DFT results

With r2SCAN+U+rVV10, we obtain for Br3 Mo1 (space group P63/mcm, hexagonal) (at 300 K) a lattice thermal conductivity κL of 3.9 W m⁻¹ K⁻¹, a lattice thermal conductivity without isotope scattering of 4.1 W m⁻¹ K⁻¹, a polycrystalline lattice thermal conductivity (100 nm grain size) of 3.1 W m⁻¹ K⁻¹, a lattice contribution to the thermal diffusivity of 2.9 mm²/s, a volumetric heat capacity at constant volume of 1.33 MJ/(m³ K) and a heat-capacity-weighted phonon–phonon linewidth in per cent of frequency of 1.4.